Calculated properties

crystal	case	method	mean distance from C to 3 C neighbours (for the defect's C) [Å]	mean distance from N to 3 Si neighbours (for the defect's N) [Å]	net spin moment [μB]
3C-SiC	C–N complex (C_Si–N_C), 3C, charge state +1, point group C3v	r²SCAN	1.536	1.787	0